DFT results

Q: What does HSE06 give for one excess H2O in molecular or dissociated (2 OH) form in a-InGaZnO4 generated by melt quenching at 270 K/ps (at a site beside a void where it rests at charge 0 as two hydroxyls, with O bonded to Zn at 2.12 Å, In at 2.20 Å, In at 2.26 Å, and O bonded to Zn at 1.92 Å, In at 2.10 Å) (remark: a learned potential made the glass; not checked against measurements, and a related check on crystals missed; one site in one model; includes a lasting rearrangement of the glass)?
A: The E(2 OH) − E(intact molecule) is -0.97 eV.